MgPb2S3 in P-3m1, trigonal / PBEsol / min. optical phonon freq. at Γ (imag. as negative): 49.64 cm^-1
Mg2SeI2 in P-3m1, sheet, 3 layers / SCAN+rVV10 / CBM depth below vacuum: 3.4 eV
Ba4Sr4Ca5 in I4/m, tetragonal / r²SCAN / volume per atom: 54 Å³/atom
In6AlP7 in R3m, neutral P vacancy (site 5 of 7), 42-atom cell / HSE06 (remark: doubtful: the run may have ended in a false, metastable or unconverged electronic or spin state) / computed largest gap near E_F: 0.465 eV / computed energy of the lowest unoccupied state relative to the highest occupied state: 0.000 eV / net spin magnetisation per cell: 0.500 Bohr magnetons / max. atomic spin moment m_s: 0.084 Bohr magnetons
Hf6CN2 in P-31m, (11-20) surface, 8.3 Å film / rev-vdW-DF2 (remark: doubtful: it includes the strain energy of another functional's geometry) / surface energy per unit area: 2.8 J m⁻²
UB2O6, beryllium substituting for boron in a sheet, substitution level 1/6 / N12 / CBM depth below vacuum: 7.9 eV
ordered Cd0.8Hg0.2S0.8Te0.2 in Cm, monoclinic / HSE06 / min. internuclear distance: 2.545 Å
TiVO4 in Pmc21, Bi substituting for V, 1 in 4 / HSE06 / lattice constant a: 3.748 Å / lattice constant b: 8.464 Å / cell length c: 6.263 Å / mean dopant–neighbour distance over the 5 closest atoms: 2.230 Å / change in average atomic volume: 4.131 %
NaAg2Cl3 in I4/mmm, (100) surface, 7.8 Å film / r²SCAN / computed bandgap: 2.2 eV
(100)-oriented SrIrGe3 surface in I4mm, tetragonal, film 8.9 angstroms in thickness / r²SCAN / avg. NN distance r_NN: 2.594 Å / distance between the top and bottom atomic planes of the slab: 6.993 Å / min. internuclear distance: 2.388 Å
(001)-oriented CuPtBiS3 surface in P2_12_12_1, orthorhombic, film 18.7 angstroms in thickness / HISS / computed lowest direct bandgap: 1.916 eV
(110)-oriented Zr4Zn3Al surface in P4/mmm, tetragonal, film 4.3 angstroms in thickness / LDA / work function: 3.8 eV
SrInGeH in P3m1, As substituting for Ge, 1 in 9 / r²SCAN / lattice constant a: 4.444 Å / cell length c: 5.143 Å / mean dopant–neighbour distance over the 3 closest atoms: 2.712 Å / change in average atomic volume: 0.213 %
Y4Ag3Zn in P4/mmm, (110) surface, 7.5 Å film / HSE06 / work function: 3.3 eV
Sc4Ge2N in I4/mmm / r²SCAN / lattice constant a: 4.240 Å / cell length c: 14.23 Å
Ti4Cu2O in Fd-3m / HSE06 / electronic density of states near the Fermi level (within about 0.4 eV): 0.344 states/eV per atom / spin polarization near E_F: -13.83 % / max. atomic spin moment m_s: 0.481 Bohr magnetons
Co3RhPt2Al8 in Cm, monoclinic / HSE06 / electronic density of states near the Fermi level (within about 0.4 eV): 0.280 states/eV per atom / enthalpy of mixing ΔH_mix from the R-3m end members Co2PtAl4 and Rh2PtAl4: 4.994 meV per atom
Ba2AgO3 in Immm, orthorhombic, chlorine substituting for oxygen (next to 2 Ag), substitution level 1/15 / r²SCAN / electronic density of states near the Fermi level (within about 0.4 eV): 0.081 states/eV per atom
Ir5Ge7 in I4mm, tetragonal / vdW-DF-cx / electronic density of states near the Fermi level (within about 0.4 eV): 0.385 states/eV per atom
CsLiTlBi in R3m, neutral Li vacancy, 32-atom cell / LDA / computed largest gap near E_F: 0.284 eV / computed energy of the lowest unoccupied state relative to the highest occupied state: 0.000 eV
Fe7Al in I4/mmm, tetragonal, silicon substituting for aluminum, substitution level 1/4 / PET-OMat-S (machine-learned potential) / substitutional energy: -0.4 eV
LaScTiIr2 in I-4m2, (100) surface, 8.5 Å film / r²SCAN / avg. NN distance r_NN: 2.597 Å / distance between the top and bottom atomic planes of the slab: 7.043 Å / min. internuclear distance: 2.391 Å
(001)-oriented Co6Cu surface in C2/m, monoclinic, film 22.0 angstroms in thickness / MACE-MPA-0 (machine-learned potential) / surface energy per unit area: 2.7 J m⁻²
(10-10)-oriented CaAg2Ga surface in R-3m, rhombohedral, film 5.2 angstroms in thickness / PET-OMat-S (machine-learned potential) / surface energy per unit area: 0.6 J m⁻²